r²SCAN+rVV10 gives a surface O atom (bonded to 3 Hf, and to Hf of the adsorbate; 0.9 Å below the adsorbate-free surface's top heavy atom) beside the adsorbed product of the step O-H* + O-HfBr3* → (O)2HfBr2* + HBr (earlier: HfBr4 binds at O-H and loses Br as HBr) on hydroxylated monoclinic HfO2(-111), with 2.3 terminal OH and 2.3 bridging OH per nm² (coverage 0.76 per nm²) (remark: the product may have lower forms) a length of the shortest oxygen–hafnium bond of 2.09 angstrom, a maximum bond distance r_max(O–Hf) of 2.74 angstrom and an interatomic distance of the O-Hf bond (substrate to adsorbate) of 2.13 angstrom.